crystal; space group; theory; remark; exothermicity of reaction with solid S [eV per S atom]
Fe15GaGe4; R-3m; r2SCAN; the crystal is unstable; 2.447